the gas-phase reaction GeH3(iPr) → GeH4 + propene was studied in PBE0-D3(BJ) (remark: not checked against measurements), where its ΔH_rxn at 298 K equals 108.3 kJ mol⁻¹ and its ΔS_rxn at 298 K and 1 bar equals 143 J/(mol K).
NiSb3 (Im-3) (r2SCAN structure) was studied in LAK + Boltzmann transport with a constant mean free path (remark: the same calculation in r2SCAN missed its lab check), where its low-field Hall coefficient R0 at T = 295 K equals -7.33 ×10⁻¹⁰ m³/C.